First-principles data

[MACE-MPA-0 (machine-learned potential)] monoclinic Ca2MgN2 (space group C2/m), +1% biaxial strain in the (001) plane, other dimensions held (remark: without LO-TO splitting): top zone-centre optical mode = 514 cm-1
[EAM (force field)] Co4PtNi (space group P6/mmm), at 12 GPa (remark: without LO-TO splitting): top zone-centre optical mode = 344 cm-1
[PBEsol] orthorhombic CsBi2F7 (space group Cmmm) (remark: without LO-TO splitting): top zone-centre optical mode = 443 cm-1
[PBEsol] Ti8Si5C (space group I-4) (remark: without LO-TO splitting): top zone-centre optical mode = 547 cm-1
[r2SCAN] MoRh3Al2 (space group P4/mmm) (remark: without LO-TO splitting): top zone-centre optical mode = 391 cm-1
[SOGGA] rhombohedral ordered Ba0.5Ca0.5F (space group R-3m) (remark: without LO-TO splitting): top zone-centre optical mode = 310 cm-1
[PET-OMat-S (machine-learned potential)] tetragonal TaVSi2P2 (space group P4mm) (remark: without LO-TO splitting): top zone-centre optical mode = 475 cm-1
[r2SCAN] trigonal Cs2LiInF6 (space group P-3m1) (remark: without LO-TO splitting): top zone-centre optical mode = 521 cm-1
[r2SCAN] rhombohedral CuPtF6 (space group R-3) (remark: without LO-TO splitting): top zone-centre optical mode = 572 cm-1
[rVV10] monoclinic ScSb3Se4Te2 (space group Pm) (remark: without LO-TO splitting): top zone-centre optical mode = 220 cm-1
[Stillinger-Weber (force field)] rhombohedral CdHg4Zn3Te8 (space group R3m) (remark: without LO-TO splitting): top zone-centre optical mode = 267 cm-1
[SevenNet-l3i5 (machine-learned potential)] monoclinic Pb4ZnCuO6 (space group C2/m) (remark: doubtful: it relaxed to a cell whose proportions differ from the given one's by over 8%; without LO-TO splitting): top zone-centre optical mode = 644 cm-1
[BEEF-vdW] cubic HfZrMoAu (space group F-43m) (remark: without LO-TO splitting): top zone-centre optical mode = 184 cm-1
[r²SCAN+rVV10] SnGe3S4 (space group Pm) (remark: without LO-TO splitting): top zone-centre optical mode = 328 cm-1
[PET-OMAD-S (machine-learned potential)] tetragonal Cu2HgPbTe4 (space group I-42m) (remark: without LO-TO splitting): top zone-centre optical mode = 181 cm-1
[PBEsol] tetragonal BaPt2As2 (space group I4/mmm) (remark: without LO-TO splitting): top zone-centre optical mode = 198 cm-1
[bond-order (force field)] monoclinic Cd6Te5Se (space group Cm), +1.5% biaxial strain in the (010) plane (remark: without LO-TO splitting): top zone-centre optical mode = 198 cm-1
[HSE06] MgZn2S3 (space group P3m1), on the lattice of MgCd2S3 (remark: without LO-TO splitting): top zone-centre optical mode = 332 cm-1
[r2SCAN] monoclinic Ti4MoWC4 (space group Pm), -0.75% biaxial strain in the (001) plane (remark: without LO-TO splitting): top zone-centre optical mode = 722 cm-1
[rigid-ion Morse (force field)] trigonal ZrGe2O6 (space group P-31m) (remark: without LO-TO splitting): top zone-centre optical mode = 913 cm-1
[rVV10] trigonal SnTiS2Se2 (space group P3m1) (remark: without LO-TO splitting): top zone-centre optical mode = 323 cm-1
[r²SCAN+D3(BJ)] CuAlSe2 (space group P42/m) (remark: without LO-TO splitting): top zone-centre optical mode = 440 cm-1
[HSE06] CuSn2 (space group Fm-3m) (remark: without LO-TO splitting): top zone-centre optical mode = 126 cm-1
[PET-OMat-S (machine-learned potential)] orthorhombic LaYCo (space group Immm), +1.6% uniaxial strain along [100] (remark: without LO-TO splitting): top zone-centre optical mode = 174 cm-1